DFT results

## isolated Sb adatom at the B-type step (triangular microfacet) on Al(111)
RPBE results
energy at the step's foot relative to the terrace: -0.255 eV

## CO on Ge(100)-(2×1) bearing a SH–H pair on every dimer in the same-side (non-alternating) arrangement along the row, non-dissociative adsorption, θ = 0.78 nm⁻²
r²SCAN+rVV10 results
remark: not checked against measurements
adsorption energy (negative if bound): -0.14 eV

## alpha-SnO (P4/nmm), F on O's site next to interstitial H, charge 0, atom: Sn with 1 H at 1.93 Å and 3 O at 2.23 to 2.26 Å, 1.9 Å from the defect
PBEsol ΔSCF on r²SCAN geometries results
remark: such values missed their lab check, which had only other elements
core-level Sn 3d binding-energy shift (relative to the perfect crystal): -0.27 eV

## clean (110)-oriented InAs surface, Si atom (in SiH3; bonded to 3 H, and to As of the surface) of the adsorbed product of the step SiH3(NiPr2) → SiH3* + NiPr2*, coverage = 0.64/nm2
r²SCAN+rVV10 results
remark: the product may have lower forms
shortest bond length Si-H: 1.48 Å
longest bond length Si-H: 1.49 Å
bond length Si-As (to the surface): 2.34 Å
height above the adsorbate-free surface's top heavy atom: 1.2 Å

## reaction Sc(MeCp)2* → Sc(MeCp)* + (MeCp)* on Sc/Si-terminated ScSi(010) (axes c < a < b)
harmonic transition-state theory on optB88-vdW//rev-vdW-DF2 results
remark: the same calculation in rev-vdW-DF2 missed its lab check on barriers; a much lower path may exist; DFT didn't follow the whole path
log10 of the forward rate constant in s⁻¹ (200 °C): -2.0
log10 of the forward rate constant in s⁻¹ (300 °C): 0.6
log10 of the forward rate constant in s⁻¹ (400 °C): 2.5
log10 of the backward rate constant in s⁻¹ (300 °C, per site at unit coverages): 7.2

## amorphous In-Ga-Zn oxide (In:Ga:Zn = 1:3:6), O atom (bonded to 1 In, 1 Ga and 2 Zn at 1.96 to 2.13 Å), defect-free, quenched sample 5
HSE06 on r²SCAN geometries results
remark: such values missed their lab check; a learned potential made the glass
quadrupole coupling C_Q of ¹⁷O: 2.29 MHz

## Al1 Os1 (#221), vacancy-assisted Sb migration, substituting for Os, as a complex with a vacant Os site
optB86b-vdW on r²SCAN geometries results
remark: not checked against measurements; an upper bound; activation energies built on it missed their lab check
migration barrier (in all three dimensions): 3.03 eV
top of the highest hop in which the guest moves (above the lowest guest-vacancy pair): 1.32 eV

## rhombohedral BaTiO3, interstitial Zn (Zn_i)
r²SCAN with HSE06 band edges results
remark: a lower state may be missing; such peaks were too low in GaN
emission peak if radiative (hole capture at charge +1): 2.89 eV

## amorphous Si3N4 bearing fluorine and NH in a rearranged geometry, one impact of a neutral 50 eV Ar atom, normal incidence, impact line 0.33 Å from a H atom 1.0 Å below the top and 0.78 Å from a N atom 1.8 Å below the top, slab at 0 K, at peak force on the projectile
RPBE on r²SCAN geometries results
remark: not checked against measurements; one trajectory, not a mean; a learned potential made the glass
potential energy (relative to the slab at rest and the projectile far away): 11.78 eV

## the reaction CHC* → CH* + C* on Si/Ti-terminated Ti5Si3(0001)
rev-vdW-DF2 results
remark: this method missed its lab check; the program warned about an electronic state
activation barrier from the adsorbed reactant: 1.97 eV

## bare monoclinic HfO2(-111), O atom (in C12H10Co2O6; bonded to C, and to Hf of the surface; O-C 1.25 Å, O-surface Hf 2.14 Å) of reacted dicobalt hexacarbonyl tert-butylacetylene (rearranged), coverage 0.76 per nm²
r²SCAN on r²SCAN+rVV10 geometries results
remark: other products may be lower; less sure, as electrons probably drifted into a level that the hole pulls down
Bader charge of O (with the core hole, counting its charge): -0.77 e
adsorbate's gain of Bader electrons with the core hole (which overstates the charge transfer): 0.17

## amorphous ternary oxide containing indium and zinc in a mole ratio of 5 to 1, O atom (bonded to 3 In and 1 Zn; 2.94 Å from the defect) at interstitial H (charge -1; as a hydroxyl; nearest metals Zn at 2.4 Å, Zn at 2.4 Å, Zn at 2.5 Å, In at 2.5 Å and In at 3.1 Å)
HSE06 on r²SCAN geometries results
remark: such values missed their lab check; a learned potential made the glass; metals trap two of the electrons, and in HSE06 such forms are almost never as stable as charge +1; includes a lasting rearrangement of the glass
quadrupole coupling C_Q of ¹⁷O: -3.37 MHz

## reaction Mo(CH2CHCH2)Cp(CO)2* → MoCp(CO)2* + CH2CHCH2* on Mo(321)
rev-vdW-DF2 results
remark: this method missed its lab check; DFT didn't follow the whole path
energy of the transition state relative to the gas-phase reactant: -5.05 eV

## bare TiSi2 (001) substrate (C54 phase), surface Si atom (bonded to Si and 4 Ti, and to Ti of the adsorbate; 0.1 Å below the adsorbate-free surface's top heavy atom; one of 2 alike) beside intact adsorbed TiF4, coverage = 0.64/nm2
RPBE ΔSCF on r²SCAN+rVV10 geometries results
remark: its lab check passed, but had no case like this; the thin slab distorts; the surface is metastable, as it has a lower form
core-level Si 2p3/2 binding energy (from the Fermi level, calibrated to one measured line): 99.01 eV
core-level Si 2p3/2 binding-energy shift (relative to the substrate's own line): -0.07 eV

## zinc-blende ZnS (#216), interstitial B (B_i), lowest-energy state along the hop path
DD-r²SCAN results
remark: a rival form or path lies close; not checked against measurements
lowest principal value of the elastic dipole (positive if it expands the crystal) (charge +3, Fermi level at the valence band top): 18.9 eV
middle principal value of the elastic dipole (positive if it expands the crystal) (charge +3, Fermi level at the valence band top): 18.9 eV
highest principal value of the elastic dipole (positive if it expands the crystal) (charge +3, Fermi level at the valence band top): 21.6 eV

## wurtzite GaN, B on the Ga site (BGa), charge +1, C3v symmetry, local vibrational mode: the 5th highest of 6, in a phonon gap
r2SCAN results
remark: its lab check passed, but had no case like this
harmonic wavenumber: 418 cm-1
harmonic wavenumber (¹⁰B in place of ¹¹B at the defect's B): 424 cm-1

## aqueous cleavage of the In-O bond of [In(OH)3-OSi(OH)3]⁻ (a cluster model of a silicate of In) by H2O2 (keeping its O-O bond), explicit solvation by 3 further H2O, 1 mol dm⁻³ etchant, mechanism in which the metal first coordinates the new ligand
LC-ωPBE-D3(BJ)/SMD//B3LYP-D4 results
remark: this method missed its lab check; includes the metal's uptake of water; the metal may hold too few waters; forms with a further bridge, which can be much lower, were left out
Gibbs energy of the reactant complex relative to the separated reactants (25 °C): -3.9 kJ/mol
Gibbs energy of the first transition state relative to the separated reactants (In-O forms, 25 °C): 2.7 kJ/mol
Gibbs energy of the first intermediate relative to the separated reactants (with the bond whole and a new group other than water on the metal, 25 °C): 2.5 kJ/mol
Gibbs energy of the second transition state relative to the separated reactants (2 H transfers, 25 °C): 20.7 kJ/mol
Gibbs energy of the second intermediate relative to the separated reactants (with the bond whole and a new group other than water on the metal, 25 °C): 23.1 kJ/mol

## MgO (Fm-3m), Ti on Mg's site next to a vacancy of Mg, charge -2, spin 1, about C2v symmetry, nucleus: O with 6 Mg at 2.07 to 2.18 Å, 4.7 Å from the atom with the most spin, mean of 4 alike
HSE06 results
principal ¹⁷O hyperfine value (smallest in size): -0.19 MHz
principal ¹⁷O hyperfine value (middle in size): -0.20 MHz
principal ¹⁷O hyperfine value (largest in size): -0.57 MHz
core-polarization part of the isotropic ¹⁷O hyperfine coupling: 0.02 MHz

## cubic CeO2, interstitial Fe (Fe_i)
HSE06 results
remark: a lower state may be missing; less sure for a partly filled d or f shell; r2SCAN misplaces the host's 4f levels; an unsure finite-size correction; a charge may not be stable; the host's gap may be too narrow; this method missed its lab check
transition level above valence band (+6/+5): 0.53 eV
transition level below conduction band (+6/+5): 3.10 eV

## ligand-exchange equilibrium [Ga(H2O)6]³⁺ + C5H8NO2⁻ ⇄ [Ga(C5H8NO2)(H2O)4]²⁺ + 2 H2O in aqueous medium, ligand, in any protonation state: L-prolinate
r²SCAN-D4/SMD//B3LYP-D4 with no outer waters results
remark: the same calculation in ωB97M-V/SMD missed its lab check; the method's mean absolute error on like measurements is 10.1 log units
log10 of the binding constant at 25 °C: 21.5

## amorphous Ga-Zn oxide (Ga:Zn = 1:5), O atom (bonded to 1 Ga and 2 Zn; 2.83 Å from the defect) at an O vacancy holding one H (charge -1; as H on metal; the missing O was bonded to 4 Zn; nearest metals Zn at 1.9 Å, Zn at 2.0 Å, Zn at 2.1 Å, Zn at 2.2 Å and Zn at 3.4 Å)
LAK on r²SCAN geometries results
remark: such values missed their lab check; a learned potential made the glass; it may ionize in a larger cell; metals trap two of the electrons, and in HSE06 such forms are almost never as stable as charge +1
quadrupole coupling C_Q of ¹⁷O: 4.06 MHz

## fluorinated bixbyite Y2O3(111), with 3.1 F per nm², ligand transfer F* + SiCl2(CH3)2 → Cl* + SiFCl(CH3)2, which hands Cl to a top Y atom (originally bonded to 3 O and 3 F), 1.94 nm² cell
rev-vdW-DF2//r²SCAN+rVV10 results
remark: r2SCAN+rVV10 missed its lab check on barriers; the reagent may bind far more strongly at the surface's O
activation barrier (from the adsorbed state): 1.11 eV
overall barrier (largest rise from any state to a later one, desorption included): 1.11 eV

## amorphous ternary oxide containing gallium and zinc in a mole ratio of 2 to 1, Zn atom (bonded to 5 O; to 4 O without the defect; 3.20 Å from the defect) at interstitial H (charge -1; as H on metal; nearest metals Ga at 1.6 Å, Ga at 2.7 Å, Zn at 2.8 Å, Zn at 3.0 Å and Ga at 3.0 Å)
HSE06 on r²SCAN geometries results
remark: such values missed their lab check; a learned potential made the glass; usually not the lowest form at this charge; includes a lasting rearrangement of the glass; the sign means little, as η is near 1
quadrupole coupling C_Q of ⁶⁷Zn: 9.6 MHz

## Pd2 Si1 (#189), Bi on the Si site (BiSi), lowest-energy inequivalent site
PBEsol on r²SCAN geometries results
remark: not checked against measurements
solution energy (against bulk Bi and bulk Si): 1.91 eV